Calculated properties

Compound & System & Theory & Average length of the bonds formed by Hf within a ferroelectric domain [Å] & Average bond length of Hf at the domain wall [Å] & Average Hf bond length in the activated state for wall propagation [Å] \\
\hline
180° ferroelectric domain wall parallel to (100) in the polar orthorhombic (Pca2_1) phase of HfO$_{2}$ & with the tetragonal pattern kept and the polar layers in register, strained across the polar axis by 0% along a and +3% along b & r2SCAN+rVV10 & 2.157 & 2.153 & 2.166 \\